DFT results

methylated a-SiO<sub>2</sub> (SiOCH model) with 2.8 Si-CH<sub>3</sub> and 1.4 OH per nm², ethanethiol adsorbed, 1.45 nm² of surface per supercell; r2SCAN+rVV10 (remark: one patch of a glass that a learned potential made; the slab may have a lower form); nearest-neighbor distance from the molecule's S to surface H 2.31 Å; net Bader charge on the adsorbed molecule 0.04 e